First-principles data

* hafnium zirconate (P-1), Bi(Zr), ordered phase of the alloy: DD-RSH-CAM d_min(Bi–O), q = +1 2.05 angstrom, Bi off-site displacement, q = +1 0.04 angstrom, d_min(Bi–O), q = -1 2.16 angstrom, Bi off-site displacement, q = -1 0.08 angstrom